1. reaction Al(EtCp)I2* → Al(EtCp)I* + I* on Al/Ir-terminated IrAl(110): harmonic transition-state theory on RPBE//rev-vdW-DF2 (remark: an adsorbate's ring lies on the surface, and has nearly left its metal; DFT didn't follow the whole path) log10 of the rate constant of the forward reaction in s⁻¹ at 200 °C 12.0, log10 of the rate constant of the forward reaction in s⁻¹ at 300 °C 12.1, log10 of the rate constant of the forward reaction in s⁻¹ at 400 °C 12.1, base-10 logarithm of the per-site reverse rate constant in s⁻¹ at 300 °C and unit coverages 9.2
2. a-Ga-Zn-O (cation ratio Ga:Zn = 1:5), O atom (bonded to 1 Ga and 3 Zn; 2.72 Å from the defect) at an O vacancy holding one H (charge +1; as H on metal; the missing O was bonded to 1 Ga and 2 Zn; nearest metals Zn at 1.7 Å, Zn at 1.9 Å, Ga at 2.4 Å, Zn at 2.8 Å and Zn at 2.8 Å): r²SCAN (remark: such values missed their lab check; a learned potential made the glass) C_Q(¹⁷O) -2.65 MHz, electric field gradient asymmetry parameter 0.52
3. HZO [Cmmm, No. 65], Rh replacing Zr (Rh_Zr): HSE06 (remark: less sure for a partly filled d or f shell; the host's gap may be too narrow) (2−/3−) thermodynamic transition level above the valence band edge 4.47 eV, (2−/3−) thermodynamic transition level below the conduction band edge 0.89 eV
4. nitrogen-doped polar orthorhombic HfO2 (space group Pca2_1), N on 3.12% of anion sites, compensating V_O on 1.56% of O sites, (111) film at 0% biaxial strain, Hf32O61N2 cell, lowest unconstrained path found for polarization reversal in 32 formula units: HSE06 on r²SCAN+rVV10 geometries calculated band-gap energy (at the transition state) 4.85 eV
5. a-In-Zn-O (cation ratio In:Zn = 2:1), Zn atom (bonded to 4 O; to 5 O without the defect; 3.98 Å from the defect) at interstitial H (charge -1; as a hydroxyl; nearest metals In at 2.4 Å, In at 2.7 Å, In at 2.7 Å, In at 3.3 Å and In at 3.4 Å): HSE06 on r²SCAN geometries (remark: such values missed their lab check; a learned potential made the glass; it may ionize in a larger cell; metals trap two of the electrons, and in HSE06 such forms are almost never as stable as charge +1; the sign means little, as η is near 1) C_Q(⁶⁷Zn) -31.6 MHz
6. diamond cubic Si [Fd-3m], In on Si's site next to Pt on Si's site, in its lowest form at each charge: r²SCAN (remark: the spin is unsure) Ω_rel for q = -1 with E_F at the valence-band maximum 9.4 Å^3, relaxation volume in charge state -1 with the Fermi level at the conduction band minimum 12.2 Å^3, min. slope of formation energy vs. (001) biaxial tensile strain across orientational variants of the defect, q = -1, E_F = VBM -147 meV/%, largest (most positive) strain derivative of the formation energy among defect orientations, (001) biaxial tension, charge state -1, Fermi level at the valence band maximum -34 meV/%, lowest slope of formation energy vs. tensile strain among defect orientations, uniaxial stress along [110], charge -1, Fermi level at the valence band maximum -165 meV/%, maximum strain derivative of the defect formation energy over orientations, uniaxial tension along [110], charge state -1, Fermi level at the VBM 27 meV/%
7. A-type lanthana, Bi replacing La (Bi_La), charge +1, spin 1/2, about C3v symmetry, nucleus: La with 7 O at 2.35 to 2.71 Å, 2.48 Å from the atom with the most spin, mean of 6 alike: r²SCAN on HSE06 geometries (remark: this charge is never the stable one; the isotropic part lacks core polarization) ¹³⁹La Fermi contact hyperfine coupling -1.18 MHz, lanthanum-139 axial hyperfine parameter b (with A∥ = a + 2b) 1.32 MHz
8. HfSiO4 in the amorphous state, reaction Hf-O + H2S → Hf-SH + H-O of one molecule with one Hf-O bond, cleavage of one 2 Å bond chosen for a low-lying transition state, between an attacked Hf bonded to 6 O and a leaving O bonded to 1 Si and 1 Hf with a bond angle of 164°: PBE0-D3(BJ) on r²SCAN+rVV10 geometries (remark: not checked against measurements; a learned potential made the glass; other bonds change too; the search is unsure in glasses with a metal) energy of the molecular precursor state relative to the gas-phase molecule plus the empty glass -1.11 eV
9. MgZn7Se8 [F-43m, No. 216], Y replacing Mg (Y_Mg), atomically ordered alloy: r²SCAN with HSE06 band edges + a hydrogenic model with r²SCAN's band mass (remark: the host's gap may be too narrow; this method missed its lab check) (+/0) thermodynamic transition level above the valence band edge 2.47 eV, (+/0) thermodynamic transition level below the conduction band edge 0.02 eV
10. SiH3 adsorbed on Si-terminated PtSi(011) (axes b < a < c) precovered with 10.1 F per nm², 1.58 nm² cell: optB88-vdW//rev-vdW-DF2 (remark: the same calculation in rev-vdW-DF2 missed its lab check on clean surfaces; the surface itself rearranges; the layer rearranges into a lower form than its reference; an adsorbed state may be short-lived; may include a further rebuilding of the surface) E_f (vs. SiH4(g), H2(g)) -0.45 eV, weakening of adsorption relative to the clean surface (positive if weaker) 0.45 eV
11. cadmium telluride, Ir replacing Cd (Ir_Cd): r²SCAN+rVV10 minimum Ir–Te interatomic distance in charge state 0 2.65 Å, Δr(Ir) from the lattice site, q = 0 0.07 Å, minimum Ir–Te interatomic distance in charge state -1 2.60 Å, Δr(Ir) from the lattice site, q = -1 0.21 Å
12. amorphous SiO2 with 4.1 OH per nm², reaction O-Si(NCO)3* + H2O → O-Si(NCO)2(OH)* + HNCO (co-reactant's ligand exchange; following O-H* + Si(NCO)4 → O-Si(NCO)3* + HNCO; the grafted Si is bonded to one O of the surface), 1.45 nm² cell: r²SCAN+rVV10 (remark: one patch of a glass that a learned potential made) highest occupied level of the slab relative to the vacuum level before the reaction -8.15 eV, slab LUMO energy relative to vacuum before the reaction step -2.04 eV, change in the supercell dipole moment along the outward surface normal from the pre-reaction surface to the TS -0.17 e Å
13. V_O near the Al2SiO5/GaN(0001) interface, 0.8 Å into amorphous Al2SiO5 from interface 1, Ga face (0001) of GaN against Al2SiO5, site bonded to 2 Al + 1 Ga: TASK (remark: one site in one model; a lower structure may be missing; the same calculation in HSE06 missed its lab check) thermodynamic charge-state transition energy (+2/+1) from the valence band top of GaN 1.88 eV
14. the third transition state in the aqueous cleavage of the Mo-N bond of MoO2(OH)-NHMoO2OH (a cluster model of the oxidised surface of a nitride of Mo) by H2O2 (keeping its O-O bond), 3 further explicit waters, etchant at 1 mol/L, a path on which the metal first binds the new group; at this point: Mo-N breaks: B3LYP-D4/C-PCM Mo–N distance to the leaving group 3.177 Å, imag. freq. (abs. value) 71 cm⁻¹
15. bare CoSi2(111), ending in a Si-Co-Si trilayer, ordered monolayer of the thiol C10H5F17S (R-SH → RS* + ½ H2, R = 1H,1H,2H,2H-perfluorodecyl), coverage 2.34 molecules nm⁻², 2 per surface cell: rev-vdW-DF2 (remark: this kind of calculation missed its lab check) film thickness from the topmost atom of the uncoated substrate to the topmost atom of the monolayer, ignoring hydrogen 10.7 Å
16. zinc(II) oxide, S replacing O (S_O), charge +1, spin 1/2, about C1 symmetry, nucleus: O with 4 Zn at 1.94 to 1.99 Å, 3.28 Å from the atom with the most spin: DD-PBE0 on HSE06 geometries (remark: this charge is never the stable one; not fully relaxed; probably depends on the cell's size; sensitive to the k-mesh; the sign means little, as η is near 1) ¹⁷O C_Q 0.59 MHz
17. a-In–Ga–Zn–O with cation ratio In:Ga:Zn = 3:2:1, Zn atom (bonded to 4 O; 3.75 Å from the defect) at an O vacancy (charge +2; the missing O was bonded to 1 In, 1 Ga and 1 Zn; nearest metals Ga at 2.1 Å, Zn at 2.1 Å, In at 2.2 Å, Ga at 3.1 Å and Ga at 3.3 Å): r²SCAN (remark: such values missed their lab check; a learned potential made the glass) C_Q(⁶⁷Zn) -16.7 MHz, electric field gradient asymmetry parameter 0.29
18. diffusion of the Ni self-interstitial along the coincidence interface of Si-terminated NiSi2(111) with N-terminated TiN(111), domain-matched at 7:12 surface unit cells, 10.9° twist, TiN carrying strains of -2.8% and -2.8%: r²SCAN (remark: this method missed its lab check; an idealized interface) defect segregation energy with respect to bulk NiSi2 (negative = bound) -1.55 eV
19. a-In–Ga–Zn–O with cation ratio In:Ga:Zn = 2:3:1, Zn atom (neighbours O at 1.93, 1.98 and 2.04 Å; H at 1.70 Å; nearest metal In at 2.88 Å; 1.7 Å from the defect) at an O vacancy holding one H (charge -1; as H on metal; the missing O was bonded to 2 In, 1 Ga and 1 Zn; nearest metals In at 1.7 Å, Zn at 2.2 Å, Ga at 2.3 Å, In at 3.1 Å and Ga at 3.4 Å): r²SCAN (remark: not checked against measurements; a learned potential made the glass; it may ionize in a larger cell; metals trap two of the electrons, and in HSE06 such forms are almost never as stable as charge +1; without the cell's charged background, about 0.2 eV higher per unit of positive charge; with the core hole its sign may differ) initial-state zinc 1s core-electron binding energy minus its mean value in the film without defects 0.06 eV, Zn 1s BE shift (initial state only, same atom, defective minus pristine) 0.51 eV
20. bilayer of HfSSe (Se-Hf-S from the bottom) on GaSe sliding from AbbA BcA to AbbA CaB stacking, bottom-up stacking notation, uppercase anions, strained into a commensurate 1×1 cell: r²SCAN+rVV10 (remark: not checked against measurements) interlayer binding energy (in AbbA BcA stacking) 16.16 meV/Å², sliding barrier out of AbbA BcA stacking 18.79 meV per unit cell, sliding barrier per area (out of AbbA BcA stacking) 1.568 meV/Å², interlayer sliding barrier out of the AbbA CaB stacking 8.09 meV per unit cell
21. SiH(CH3)3(ads) → SiH(CH3)2(ads) + CH3(ads) on F-covered Ir(111), initial F coverage 11.6 atoms nm⁻², 1.03 nm² of surface per periodic cell: rev-vdW-DF2 (remark: this method missed its lab check on clean surfaces' barriers; any barrier to entering the layer is left out; only an estimate, as no saddle converged) E_TS − E(gas-phase reactant) -1.69 eV
22. one V atom on free-standing nanoporous graphene with a F-terminated one-ring pore (6 C atoms removed, 6 rim atoms each bonded to one F), at its landing site: r²SCAN+rVV10 (remark: this method missed its lab check) atom-to-midplane distance of the sheet 1.80 Å
23. bilayer of a-HfO2 on top of a-InGa3Zn2O8, In atom (bonded to 6 O at 2.04 to 2.38 Å; 1.5 Å from the defect's centre; 2.3 Å into the amorphous InGa3Zn2O8 from the interface) at a Ga vacancy with added 2 H (charge +2; spin moment 1 μB; 2.3 Å into the amorphous InGa3Zn2O8 from the interface) in a stack: HSE06 ΔSCF (remark: atoms' shifts narrowly missed their lab check; one small model of the interface; the mean of any spin-split line; includes a wider rearrangement of the stack; an unsure alignment; atoms move off their sites; the passivant doesn't stay bonded at the defect) indium 3d binding energy minus its average over the interior of the amorphous InGa3Zn2O8 lacking the defect 0.24 eV
24. bilayer of a-SiO2 on top of a-InGaZnO4, O atom (bonded to 1 H at 0.98 Å, 2 Zn at 2.04 to 2.06 Å and 1 In at 2.22 Å; bonded to the added H; 5.1 Å into the amorphous InGaZnO4 from the other interface) at an O vacancy with added 2 H (charge +4; 6.0 Å into the amorphous InGaZnO4 from the interface) in a stack: PBEsol ΔSCF on HSE06 geometries (remark: atoms' shifts narrowly missed their lab check; one small model of the interface; includes a wider rearrangement of the stack; an unsure alignment; the passivant doesn't stay bonded at the defect) O 1s binding energy shift with respect to the same atom without the defect 2.17 eV, contribution of initial-state effects to the oxygen 1s XPS shift compared with the same atom without the defect 1.40 eV, contribution of final-state screening to the oxygen 1s XPS shift compared with the same atom without the defect 0.77 eV